Calculated properties

| Formula | Space group | Functional | Bulk modulus K [GPa] |
|---|---|---|---|
| Na2MnU2(C2O4)6·4H2O | P-1 | r2SCAN+U | 44 |
| hexagonal SeTi | #187 | DFT (r2SCAN) | 123 |
| monoclinic CrSe4Ti | #10 | r2SCAN+rVV10 | 42 |
| rhombohedral Sc2SnZn16 | #160 | DFT (r2SCAN) | 93 |